Calculated properties

Formula; Symmetry; Case; Theory; Remark; Result
ScN; #225; cleavage on the (211) plane, scandium and nitrogen in the top layer of each fracture surface, split between planes spaced 0.92 Å apart; r2SCAN meta-GGA; "not checked against measurements; may depend on the slab's thickness"; work of cleavage into two relaxed (1×1) surfaces 7.10 J m-2
MgO; #225; cleavage on the (111) plane, split across an interplanar gap of 1.21 Å, exposing oxygen on one face and magnesium on the opposite face; PBEsol on rescaled r2SCAN geometries; "not checked against measurements; may depend on the slab's thickness"; "work of cleavage into two relaxed (1×1) surfaces 11.42 J m-2; unrelaxed cleavage energy (total for both faces) 11.74 J m-2"